Calculated properties

formula & case & method & remark & result \\
\hline
hydroxylated anatase TiO2(001), with 4.7 terminal OH per nm² & C atom (in C6H16N, which has no bond to the surface; bonded to 3 H and C; one of 3 alike) of reacted NEt3 (turned into C6H16N (with H from the slab, with no bond to the surface)), coverage 0.78 per nm² & r2SCAN ΔSCF on r2SCAN+rVV10 geometries & the real surface's full reconstruction is left out; other products may be lower & binding energy E$_{b}$ of the carbon 1s level with respect to the vacuum level of the surface without adsorbates (calibrated to one measured line) 291.25 eV \\
NH$_{2}$/H-terminated Si(100)-(2×1) (one of each per dimer, all NH$_{2}$ on the same side of the dimer row) & C atom (in C5H2F6O2; bonded to 2 C and O) of reacted hexafluoroacetylacetone (enol) (inserted into a surface Si-Si bond), at a coverage of 0.85/nm² & PBEsol ΔSCF on r2SCAN+rVV10 geometries & its lab check passed, but had no case like this; other products may be lower; less sure, as electrons probably drifted into a level that the hole pulls down & binding energy E$_{b}$ of the carbon 1s level with respect to the vacuum level of the surface without adsorbates (calibrated to one measured line) 291.06 eV \\
half-monolayer (2×1) phase of O in triply coordinated sites on Mo(110) & C atom (in C11H19O2; bonded to 3 H and C; one of 6 alike) of reacted 2,2,6,6-tetramethyl-3,5-heptanedione (enol) (split into C11H19O2 (on Mo) and H (on O)), at a coverage of 0.55/nm² & PBEsol ΔSCF on r2SCAN+rVV10 geometries & its lab check passed, but had no case like this; other products may be lower & binding energy of the C 1s photoemission line (zero at the Fermi level, calibrated using one measured line) 284.82 eV \\
hydroxylated monoclinic ZrO2(-111), with 4.5 bridging OH per nm² & C atom (bonded to 3 H and N; C-N 1.45 Å; one of 9 alike) of intact adsorbed Ta(NMe2)5, coverage 0.75 per nm² & r2SCAN ΔSCF on r2SCAN+rVV10 geometries & its lab check passed, but had no case like this; at best metastable, as a reacted form is lower; a bond of the surface opens & binding energy E$_{b}$ of the carbon 1s level with respect to the vacuum level of the surface without adsorbates (calibrated to one measured line) 289.58 eV \\
clean (111) surface of Cu$_{2}$O & C atom (bonded to 3 H and N; one of 4 alike) of intact adsorbed SiMe2(NMe2)2, at a coverage of 0.81/nm² & HSE06 ΔSCF on r2SCAN+rVV10 geometries & its lab check passed, but had no case like this; another termination may be more stable; the surface is metastable, as it has a lower form & binding energy E$_{b}$ of the carbon 1s level with respect to the vacuum level of the surface without adsorbates (calibrated to one measured line) 290.96 eV \\
bare (0001)-oriented ruthenium surface & C atom (bonded to H, 2 C and Hf; C-C 1.40 to 1.43 Å, C-Hf 2.50 Å; one of 3 alike) of intact adsorbed Hf(MeCp)2Me(OMe), at a coverage of 0.63/nm² & r2SCAN ΔSCF on r2SCAN+rVV10 geometries & its lab check passed, but had no case like this; partly dissociated, with a bond stretched by over 18%; at best metastable, as a reacted form is lower & binding energy of the C 1s photoemission line (zero at the Fermi level, calibrated using one measured line) 284.51 eV \\
α-Al$_{2}$O$_{3}$ (0001) (hydroxylated, bridging OH: 15.3 nm⁻²) & C atom (in a molecule with no bond to the surface; bonded to H, 2 C and Co; one of 5 alike) of intact adsorbed CoCp(CO)2, at a coverage of 0.73/nm² & r2SCAN ΔSCF on r2SCAN+rVV10 geometries & its lab check passed, but had no case like this & binding energy E$_{b}$ of the carbon 1s level with respect to the vacuum level of the surface without adsorbates (calibrated to one measured line) 290.01 eV \\
(101) face of alpha-cristobalite SiO$_{2}$ carrying 4.9 hydroxyls per square nanometre as single silanols & C atom (in C2H3Cl2HfO2; bonded to 3 H and C) of the adsorbed product of the step O-HfCl3* + AcOH → O-HfCl2(OAc)* + HCl (earlier: HfCl4 binds at O-H and loses Cl as HCl), at a coverage of 0.61/nm² & PBEsol ΔSCF on r2SCAN+rVV10 geometries & its lab check passed, but had no case like this; the product may have lower forms & binding energy E$_{b}$ of the carbon 1s level with respect to the vacuum level of the surface without adsorbates (calibrated to one measured line) 291.25 eV \\